First-principles data

formula  symmetry  system  method  remark  result
InGaZnO4  P2/m, #10  manganese replacing gallium, ordered cations, ground-state configuration in each charge state  hybrid DFT (HSE06)  the supercell may bias an open shell's anisotropy; not checked against measurements  ΔE^f (q = +1, EF = Ev, hydrostatic, ΔV/V0 = -1.5%) 7 meV; ΔE^f (q = +1, EF = Ev, hydrostatic, ΔV/V0 = +1.5%) -7 meV; E_form(ε_biax = -2%) − E_form(ε_biax = 0), (001) plane, q = +1, EF = EV -63 meV; E_form(ε_biax = +2%) − E_form(ε_biax = 0), (001) plane, q = +1, EF = EV 45 meV; strain-induced shift in formation energy for charge state q = +1 with EF at the valence band maximum, uniaxial stress along [100], ε = -1% -30 meV; strain-induced shift in formation energy for charge state q = +1 with EF at the valence band maximum, uniaxial stress along [100], ε = +1% 26 meV
c-BN  -  pair made of an interstitial hydrogen atom and silicon replacing boron, ground-state structure at each charge state q  hybrid DFT (HSE06)  not checked against measurements  change in defect formation energy at -1.5% volumetric strain under hydrostatic deformation, charge state 0 367 meV; change in defect formation energy at +1.5% volumetric strain under hydrostatic deformation, charge state 0 -357 meV; change in defect formation energy at -2% biaxial strain in the (001) plane, most favorable orientation, charge state 0 776 meV; change in defect formation energy at +2% biaxial strain in the (001) plane, most favorable orientation, charge state 0 -729 meV; E_form(ε = -1%) − E_form(ε = 0), uniaxial σ ∥ [110], q = 0, lowest-energy orientation 163 meV; E_form(ε = +1%) − E_form(ε = 0), uniaxial σ ∥ [110], q = 0, lowest-energy orientation -216 meV
B2 NiAl  -  rhodium replacing aluminum  DFT (PBEsol)  not checked against measurements  hydrostatic strain-induced shift in formation energy at ΔV/V = -1.5% 19 meV; hydrostatic strain-induced shift in formation energy at ΔV/V = +1.5% -17 meV; formation energy relative to the unstrained crystal at -2% biaxial strain in the (001) plane -51 meV; formation energy relative to the unstrained crystal at +2% biaxial strain in the (001) plane -76 meV; ΔEf at -1% strain under uniaxial stress along [100] -3 meV; ΔEf at +1% strain under uniaxial stress along [100] -9 meV
HfZrO4  Pc, #7  pair made of carbon replacing oxygen and aluminum replacing zirconium, ordered alloy, lowest-energy configuration for each charge state  hybrid DFT (HSE06)  not checked against measurements  ΔE^f (q = +3, EF = Ev, hydrostatic, ΔV/V0 = -1.5%) 71 meV; ΔE^f (q = +3, EF = Ev, hydrostatic, ΔV/V0 = +1.5%) -93 meV; E_form(ε_biax = -2%) − E_form(ε_biax = 0), (001) plane, q = +3, EF = EV 179 meV; E_form(ε_biax = +2%) − E_form(ε_biax = 0), (001) plane, q = +3, EF = EV -318 meV; strain-induced shift in formation energy for charge state q = +3 with EF at the valence band maximum, uniaxial stress along [100], ε = -1% 73 meV; strain-induced shift in formation energy for charge state q = +3 with EF at the valence band maximum, uniaxial stress along [100], ε = +1% -69 meV
fcc Ag  -  sulfur on a lattice site  DFT (PBEsol)  this method missed its lab check  hydrostatic strain-induced shift in formation energy at ΔV/V = -1.5% 11 meV; hydrostatic strain-induced shift in formation energy at ΔV/V = +1.5% -11 meV; formation energy relative to the unstrained crystal at -2% biaxial strain in the (111) plane 17 meV; formation energy relative to the unstrained crystal at +2% biaxial strain in the (111) plane -1 meV; ΔEf at -1% strain under uniaxial stress along [100] 0 meV; ΔEf at +1% strain under uniaxial stress along [100] -3 meV
monoclinic ZrO2  -  pair made of a vacancy on the oxygen sublattice and chlorine replacing oxygen, ground-state structure at each charge state q  hybrid DFT (HSE06)  not checked against measurements  ΔE^f (q = +1, EF = Ev, hydrostatic, ΔV/V0 = -1.5%) 185 meV; ΔE^f (q = +1, EF = Ev, hydrostatic, ΔV/V0 = +1.5%) -177 meV; E_form(ε_biax = -2%) − E_form(ε_biax = 0), (001) plane, q = +1, EF = EV 15 meV; E_form(ε_biax = +2%) − E_form(ε_biax = 0), (001) plane, q = +1, EF = EV -129 meV; strain-induced shift in formation energy for charge state q = +1 with EF at the valence band maximum, uniaxial stress along [100], ε = -1% 64 meV; strain-induced shift in formation energy for charge state q = +1 with EF at the valence band maximum, uniaxial stress along [100], ε = +1% -58 meV
wurtzite BeO  P6_3mc, #186  boron replacing beryllium, ground-state structure at each charge state q  hybrid DFT (HSE06)  not checked against measurements  ΔE^f (q = -3, EF = Ev, hydrostatic, ΔV/V0 = -1.5%) 418 meV; ΔE^f (q = -3, EF = Ev, hydrostatic, ΔV/V0 = +1.5%) -429 meV; E_form(ε_biax = -2%) − E_form(ε_biax = 0), (001) plane, q = -3, EF = EV 776 meV; E_form(ε_biax = +2%) − E_form(ε_biax = 0), (001) plane, q = -3, EF = EV -1242 meV; change in defect formation energy at -1% strain under uniaxial stress along [100] for charge state -3, most favorable orientation, Fermi level at the VBM 37 meV; change in defect formation energy at +1% strain under uniaxial stress along [100] for charge state -3, most favorable orientation, Fermi level at the VBM -320 meV
bixbyite In2O3  Ia-3  interstitial O next to interstitial O, in its lowest form at each charge  hybrid DFT (HSE06)  the supercell may bias an open shell's anisotropy; not checked against measurements  ΔE^f (q = +1, EF = Ev, hydrostatic, ΔV/V0 = -1.5%) 295 meV; ΔE^f (q = +1, EF = Ev, hydrostatic, ΔV/V0 = +1.5%) -286 meV; strain-induced change in formation energy of the defect in charge state +1 with the Fermi level at the valence band maximum, most favourable orientation, (001) biaxial strain of -2% 410 meV; strain-induced change in formation energy of the defect in charge state +1 with the Fermi level at the valence band maximum, most favourable orientation, (001) biaxial strain of +2% -406 meV; change in defect formation energy at -1% strain under uniaxial stress along [110] for charge state +1, most favorable orientation, Fermi level at the VBM 19 meV; change in defect formation energy at +1% strain under uniaxial stress along [110] for charge state +1, most favorable orientation, Fermi level at the VBM -128 meV